DFT results

Task: estimate the a dielectric-dependent hybrid + SOC result for AgNbO3/YInO3 on YInO3(001).
Answer: valence band step from YInO$_3$ to AgNbO$_3$ 0.687 eV, calculated bandgap of AgNbO$_3$ 2.229 eV and calculated bandgap of YInO$_3$ 4.797 eV

Task: estimate the a dielectric-dependent hybrid + SOC result for the junction between BaHf$_{0.5}$Ti$_{0.5}$O$_3$ and PbZrO$_3$ on BaSnO$_3$(001).
Answer: valence band step from PbZrO$_3$ to BaHf$_{0.5}$Ti$_{0.5}$O$_3$ -0.805 eV, calculated bandgap of BaHf$_{0.5}$Ti$_{0.5}$O$_3$ 4.133 eV and calculated bandgap of PbZrO$_3$ 3.521 eV